First-principles data

## zirconium selenide Zr3Se2 (I4/mmm, no. 139), at p = 1.5 GPa
MS-PBEl results
density of states N(E) averaged over approximately EF ± 0.2 eV: 0.370 states/eV per atom

## RaAs2O6 (P-31m, no. 162), uniaxial [1-100] strain of +0.8%
PET-MAD-S 1.6 (machine-learned potential) results
mean atomic volume: 14.1 Å^3/atom